[PBEsol on HSE06 geometries] bilayer of a-Al₂O₃ on top of a-In₃GaZn₂O₈, O vacancy with added F (charge +1; 5.1 Å into the amorphous Al2O3 from the interface; nearest its centre are F at 0.0 Å, Al at 1.8 Å and Al at 2.0 Å) in a stack (remark: atoms' shifts narrowly missed their lab check; one small model of the interface): defect-induced O 1s core-level binding energy shift (initial-state approximation, single atom at 3.2 Å from the defect centre, lower-valued of 2 groups there) = 0.31 eV, change in O 1s binding energy on introducing the defect (initial-state model, single atom, higher in value of 2 kinds of site 3.2 Å from the defect centre) = 0.40 eV, defect-induced Al 2p core-level binding energy shift (initial-state approximation, single atom at 3.5 Å from the defect centre, lower-valued of 2 groups there) = 0.22 eV, change in Al 2p binding energy on introducing the defect (initial-state model, single atom, higher in value of 2 kinds of site 3.5 Å from the defect centre) = 0.38 eV
[PBEsol on HSE06+D3(BJ) geometries] amorphous HfO2 on monolayer WS2, O dangling bond (backed by three Hf) (charge +1; 1.5 Å into the amorphous HfO2 from the interface; nearest its centre are O at 0.0 Å, O at 1.5 Å and Hf at 2.2 Å) in a stack (remark: atoms' shifts narrowly missed their lab check; one small model of the interface; the defect has rebonded away from its first site): change in O 1s binding energy on introducing the defect (initial-state model, single atom, higher in value of 2 kinds of site 2.9 Å from the defect centre) = 0.45 eV, defect-induced initial-state Hf 4f core-level shift for one atom 3.0 Å from the defect center = 0.37 eV, defect-induced initial-state S 2p core-level shift for one atom 3.1 Å from the defect center = -0.04 eV, defect-induced initial-state O 1s core-level shift for one atom 3.1 Å from the defect center = 0.59 eV, defect-induced initial-state O 1s core-level shift for one atom 3.2 Å from the defect center = 0.35 eV, defect-induced initial-state Hf 4f core-level shift for one atom 3.4 Å from the defect center = 0.52 eV
[PBEsol on HSE06 geometries] bilayer of a-Al₂O₃ on top of a-InGaZnO₄, O vacancy with added N (charge +5; 1.8 Å into the amorphous Al2O3 from the interface; nearest its centre are N at 0.0 Å, O at 1.2 Å and O at 1.2 Å) in a stack (remark: atoms' shifts narrowly missed their lab check; one small model of the interface; includes a wider rearrangement of the stack; an unsure alignment; atoms move off their sites): defect-induced initial-state O 1s core-level shift for one atom 3.4 Å from the defect center = -0.11 eV, defect-induced O 1s core-level binding energy shift (initial-state approximation, single atom at 3.5 Å from the defect centre, lower-valued of 2 groups there) = 0.51 eV, change in O 1s binding energy on introducing the defect (initial-state model, single atom, higher in value of 2 kinds of site 3.5 Å from the defect centre) = 0.79 eV, defect-induced initial-state O 1s core-level shift for one atom 3.6 Å from the defect center = 1.90 eV
[PBEsol on HSE06 geometries] amorphous HfO2 on amorphous InGaZn4O7, O vacancy with added 2 H (charge +4; 2.0 Å into the amorphous InGaZn4O7 from the interface; nearest its centre are H at 0.8 Å, O at 1.3 Å and O at 1.5 Å) in a stack (remark: atoms' shifts narrowly missed their lab check; one small model of the interface; includes a wider rearrangement of the stack; the passivant doesn't stay bonded at the defect): defect-induced initial-state O 1s core-level shift for one atom 4.5 Å from the defect center = 0.81 eV, defect-induced initial-state Ga 2p core-level shift for one atom 4.6 Å from the defect center = 0.59 eV, defect-induced initial-state O 1s core-level shift for one atom 4.7 Å from the defect center = 1.50 eV, defect-induced initial-state Zn 2p core-level shift for one atom 4.8 Å from the defect center = 0.36 eV, defect-induced initial-state In 3d core-level shift for one atom 5.0 Å from the defect center = 0.74 eV, defect-induced initial-state Zn 2p core-level shift for one atom 5.1 Å from the defect center = 0.24 eV
[PBEsol on HSE06 geometries] SiO₂ film on a relaxed Si₀.₂₅Ge₀.₇₅(001) substrate, Ge dangling bond (backed by two Si and one Ge) (charge -1; 0.7 Å into the Si0.25Ge0.75 from the interface; nearest its centre are Ge at 0.0 Å, Si at 2.4 Å and Si at 2.5 Å) in a stack (remark: atoms' shifts narrowly missed their lab check; one small model of the interface; the alloy is an ordered stand-in): change in O 1s binding energy on introducing the defect (initial-state model, single atom, higher in value of 2 kinds of site 3.4 Å from the defect centre) = -0.50 eV, defect-induced O 1s core-level binding energy shift (initial-state approximation, single atom at 3.6 Å from the defect centre, lower-valued of 2 groups there) = -0.58 eV, change in O 1s binding energy on introducing the defect (initial-state model, single atom, higher in value of 2 kinds of site 3.6 Å from the defect centre) = -0.29 eV, defect-induced initial-state Si 2p core-level shift for one atom 3.8 Å from the defect center = -0.29 eV, initial-state contribution to the defect-induced Ge 2p binding-energy shift ΔEB, averaged over 2 atoms at a distance of 3.8 Å from the defect center = -0.33 eV, defect-induced initial-state Si 2p core-level shift for one atom 3.9 Å from the defect center = -0.39 eV
[PBEsol on HSE06 geometries] Al₂O₃ on (001) silicon, Si dangling bond (backed by two Si and one O) with P in place of the Si (charge 0; 0.5 Å into the Si from the interface; nearest its centre are P at 0.0 Å, O at 1.6 Å and Si at 2.3 Å) in a stack (remark: atoms' shifts narrowly missed their lab check; one small model of the interface): defect-induced initial-state O 1s core-level shift for one atom 1.6 Å from the defect center = 0.35 eV, initial-state contribution to the defect-induced Si 2p binding-energy shift ΔEB, averaged over 2 atoms at a distance of 2.3 Å from the defect center = 0.33 eV, defect-induced initial-state O 1s core-level shift for one atom 3.2 Å from the defect center = -0.06 eV, defect-induced initial-state Si 2p core-level shift for one atom 3.3 Å from the defect center = 0.08 eV, defect-induced initial-state Al 2p core-level shift for one atom 3.3 Å from the defect center = -0.04 eV, defect-induced initial-state O 1s core-level shift for one atom 3.3 Å from the defect center = -0.04 eV
[PBEsol on HSE06 geometries] bilayer of a-Al₂O₃ on top of a-SiO₂, interstitial H (charge -1; 3.8 Å into the amorphous SiO2 from the interface; nearest its centre are H at 0.0 Å, Si at 1.5 Å and O at 2.5 Å) in a stack (remark: atoms' shifts narrowly missed their lab check; one small model of the interface; atoms move off their sites): defect-induced initial-state O 1s core-level shift for one atom 4.0 Å from the defect center = -0.28 eV, defect-induced initial-state Si 2p core-level shift for one atom 4.0 Å from the defect center = -0.71 eV, defect-induced initial-state Si 2p core-level shift for one atom 4.1 Å from the defect center = -0.87 eV